Computed values

compound, symmetry, method, plasma energy [eV], Fermi velocity vF (rms) [×10⁵ m/s], ρ0 × λ [×10⁻¹⁶ Ω m²], smallest intraband plasma frequency [eV], plasma frequency along the direction where it is highest [eV], resistivity–mean free path product along the best axis [×10⁻¹⁶ Ω m²]
ScInSn, No. 63, r²SCAN, 4.72, 5.96, 15.2, 3.97, 5.95, 10.5